Cu1 Fe1 Ga2 Ir2 Ti2 (I4̄) by optPBE-vdW (remark: doubtful: it includes the strain energy of another functional's geometry) -> energy difference ΔE with respect to the P4̄m2 arrangement having 100% dissimilar-atom pairs 29.91 meV atom⁻¹
Cu2 Hf1 In2 Ni2 Ti1 (P4̄m2), ordered P4̄m2 structure with 33% unlike-atom pairs by MACE-MPA-0 (machine-learned potential) -> energy difference ΔE with respect to the P4̄m2 arrangement having 100% dissimilar-atom pairs 79.96 meV atom⁻¹